Computed values

α-PbO2-type polymorph of TiO2 with 1 substitutional Ce (Ti site) per 16 TiO2 units, stress-free | r²SCAN+rVV10 (remark: this method missed its lab check; the rutile cell can't hold a distortion that may lower it; these methods wrongly put other TiO2 phases below rutile; the α-PbO2-type cell's phonons weren't tested) | energy relative to rutile -50.2 meV per formula unit
the reaction N2H4* → 2 NH2* on Mo(321) precovered with 1.8 acac per nm², 1.67 nm² cell, acac: acetylacetonate | harmonic transition-state theory on r²SCAN+rVV10//rev-vdW-DF2 (remark: the same calculation in rev-vdW-DF2 missed its lab check on clean surfaces' barriers; the layer has a lower arrangement that the search missed; any barrier to entering the layer is left out) | log10 of the reactive sticking probability at 300 °C, assuming no blocking by the layer 0.0
gas-phase silylation Rh(hfac)(CO)2 + SiHCl3 → Rh(SiCl3)(CO)2 + Hhfac, Hhfac: hexafluoroacetylacetone (enol), hfac: hexafluoroacetylacetonate | ωB97X-D3(BJ) | length of the reacting Rh–O bond in the first reactant 2.05 Å | first-reactant Mayer bond order for the Rh–O bond that undergoes reaction 0.74 | atomic charge of Rh in the first reactant from Hirshfeld population analysis 0.25 e | internuclear distance of the reacting H–Si bond in the second reactant 1.47 Å | Mayer bond order of the second reactant's reacting hydrogen–silicon bond 0.94
a shorted capacitor of wurtzite Al0.67Sc0.33N (0001) between Pt(111) electrodes, 8 cation planes thick, ordered alloy with zigzag chains of the rarer cation, fcc Pt strained to fit the film, abrupt single-domain model, with Nb in place of the metal of the electrode's first plane at its top interface, at the top electrode | PBEsol on r²SCAN+rVV10 geometries (remark: the same calculation in r2SCAN+rVV10 missed its lab check; an electrode reconstructed; includes any change in the interface's bonding) | change in electron Schottky barrier height on polarization reversal (P away from minus toward the electrode) -0.76 eV
monoclinic (P21/c) Hf0.5Zr0.5O2, clamped to the polar phase's (101) plane at -3% biaxial strain, in its own lowest orientation, one quasi-random Hf16Zr16O64 cell | HSE06 on r²SCAN+rVV10 geometries (remark: not checked against measurements; the monoclinic phase is strongly distorted) | relative energy (polar Pca2_1 film = 0) -42.6 meV per formula unit
Al(CH3)3 on Rh(211) with 7.5 preadsorbed CH3 per nm², 1.07 nm² cell | rev-vdW-DF2 (remark: this method missed its lab check on clean surfaces; an adsorbed state may be short-lived; it may split as it lands; it binds differently on the clean surface) | adsorption energy relative to that on the clean surface (positive = destabilized) 1.88 eV
O interstitial in a TiN(001)/monoclinic HfO2(010)/TiN(001) stack containing 7.5 additional O per nm², 5.5 Å from the electrode's outer plane at interface 1, in the monoclinic HfO2, 9.4×10¹³ per cm² | r2SCAN (remark: one site in one model; includes a wider rearrangement of the stack; a lone defect's would differ; only one void was searched; not checked against measurements) | E^f at E_F of the metal electrode, vs. O2 molecules -0.58 eV
wurtzite AlN, defect pair of an Y dopant on an Al site and a Hf dopant on an Al site (Y_Al–Hf_Al), charge 0, spin 1/2, about C1 symmetry, nucleus: N with 2 Al at 1.82 to 1.84 Å, 1 Hf at 2.02 Å and 1 Y at 2.19 Å, 2.02 Å from the atom with the most spin | HSE06 | atomic p spin population ρ_p (PAW sphere) 0.012 electrons